crystal, case, method, remark, intensity-weighted ⟨ν̃_harm⟩ [cm^-1]
α-cristobalite SiO2(101) with 4.9 single silanols per nm², "band of the C-C stretch of CH3 bonded to C (the lower in wavenumber of 2 such; 2 modes per cell) at the reacting site after the step O-SiMe3* + [AlMe2(OiPr)]2 → O-Al2Me3(OiPr)2* + SiMe4 (earlier: SiMe3(NMe2) binds at O-H and loses NMe2 as HNMe2), 1.6 nm² cell", DFT (PBEsol), such values missed their lab check in r2SCAN+rVV10; the product may have lower forms, 839